First-principles data

Hf_Si defect 1.6 Å beneath the Ni/Si-terminated (010) surface of NiSi, axis convention b < a < c | rev-vdW-DF2 (remark: metastable, as a structure with a displaced host atom lies lower) | Hf height above the topmost atoms of the clean surface: -1.39 Å | off-centre displacement of the hafnium atom: 0.42 Å | r(Hf–nearest Ni): 2.46 Å | r(Hf–nearest Si): 2.79 Å | Bader net atomic charge Q(Hf): 1.46 e | maximum host-atom displacement: 0.62 Å